First-principles data

With r2SCAN, we obtain for orthorhombic ordered Ag2Te0.5Se0.5 (space group #38) a calculated band gap with spin-orbit coupling of 0.00 eV.